First-principles data

* Ti2CN (P4/mmm), dilute Fe solute: PBEsol ΔH_sol(Fe on Ti site) 2.02 eV, ΔH_sol(Fe on Ti site) at saturation 2.04 eV, misfit volume of substitutional iron on the titanium sublattice -3.5 Å³